First-principles data

| compound | symmetry | case | theory | lattice thermal conductivity along the most conductive direction at 300 K (r2SCAN) [W/m-K] | isotropic average of the lattice thermal conductivity tensor at 300 K without isotopic disorder (phonon Boltzmann equation, r2SCAN meta-GGA) [W/m-K] | relative weight of four-phonon processes in the scattering of heat-conducting phonons at 300 K (r2SCAN Boltzmann transport) [%] | phonon MFP at 50% of cumulative κL at 300 K from the Boltzmann transport equation with r2SCAN [nm] | κ_lat along the a axis at 300 K from the phonon Boltzmann equation in r2SCAN [W/m-K] | lattice thermal conductivity along the b axis at 300 K (BTE, r2SCAN) [W/m-K] |
|---|---|---|---|---|---|---|---|---|---|
| BaLa2Th(BO3)4 | P-1 | temperature: 300 | DFT-r2SCAN | 1.24 | 1.11 | 21.6 | 7.4 | 1.21 | 1.02 |